Q: What does r²SCAN give for syngenite (K₂Ca(SO₄)₂·H₂O)?
A: The effective mass of electrons is 0.56 mₑ.

Q: What does r²SCAN give for NaSr₂GaP₃ [C2/m]?
A: The effective mass of electrons is 0.55 mₑ.